Computed values

Y on La's site next to interstitial H in hexagonal La2O3 (P-3m1) (charge +1, atom: O with 1 H at 0.98 Å, 5 La at 2.71 to 2.93 Å, 1 O at 2.87 Å and 1 Y at 3.09 Å, 1.0 Å from the defect) was studied in PBEsol ΔSCF on r²SCAN geometries (remark: such values missed their lab check), where its core-level O 1s binding-energy shift (relative to the same site in the perfect crystal) equals 2.48 eV and its core-level O 1s binding-energy shift (relative to the mean over O's sites in the perfect crystal) equals 2.22 eV.